First-principles data

* rhombohedral LaAlO3 (R-3c), Sr on La's site next to interstitial H, in its lowest form at each charge: DD-r²SCAN (remark: rough, as the host's stress is far from linear; depends on the cell's size; not checked against measurements) pressure coefficient of the energy separation from the VBM up to the (+1/0) level -8 meV/GPa, pressure derivative of the (+1/0) level depth below the conduction-band minimum 0 meV/GPa